DFT results

Within PET-OMat-S (machine-learned potential), Ti2Co (I4/mcm, #140) (remark: without LO-TO splitting) is found to have a maximum zone-center phonon frequency (no LO-TO splitting) of 279 1/cm.
HfPdCu4 (F-43m) was studied in PBEsol (remark: without LO-TO splitting), where its maximum zone-center phonon frequency (no LO-TO splitting) equals 360 1/cm.
Within PET-OMAD-S (machine-learned potential), Al5P2As2Sb (R3m, #160) (remark: without LO-TO splitting) is found to have a maximum zone-center phonon frequency (no LO-TO splitting) of 423 1/cm.
Nb5Mo (Cmmm, #65) (-1.2% uniaxial deformation along [010]) was studied in MACE-MPA-0 (machine-learned potential) (remark: without LO-TO splitting), where its maximum zone-center phonon frequency (no LO-TO splitting) equals 224 1/cm.
HgBe3S2Se2 (Pmm2, #25) (biaxially strained by -0.8% in the (001) plane) was studied in PBEsol (remark: without LO-TO splitting), where its maximum zone-center phonon frequency (no LO-TO splitting) equals 602 1/cm.
Within r²SCAN, Au8Al (I4/mmm, #139) (remark: without LO-TO splitting) is found to have a maximum zone-center phonon frequency (no LO-TO splitting) of 170 1/cm.
Within SevenNet-l3i5 (machine-learned potential), TaCoGe (P4/nmm, #129) (+1.5% [001] uniaxial strain, lateral dimensions fixed) (remark: without LO-TO splitting) is found to have a maximum zone-center phonon frequency (no LO-TO splitting) of 278 1/cm.
Cd4SSe3 (Pm) (-1.6% biaxial strain in the (001) plane) was studied in r²SCAN (remark: without LO-TO splitting), where its maximum zone-center phonon frequency (no LO-TO splitting) equals 267 1/cm.